DFT results

PET-OMAD-S (machine-learned potential) predicts that Rb2ZnGeSe4 (I-42m) (remark: without LO-TO splitting) has a highest optical phonon frequency at Γ of 272 cm-1.
DFT (r2SCAN) predicts that Bi2TlO4F (No. 12) (remark: without LO-TO splitting) has a highest optical phonon frequency at Γ of 480 cm-1.
DFT (PBEsol) predicts that BaLaS2F (No. 129) (-1% biaxial strain parallel to (100)) (remark: without LO-TO splitting) has a highest optical phonon frequency at Γ of 370 cm-1.
HISS predicts that Ir4P4Te3S (R3) (remark: without LO-TO splitting) has a highest optical phonon frequency at Γ of 436 cm-1.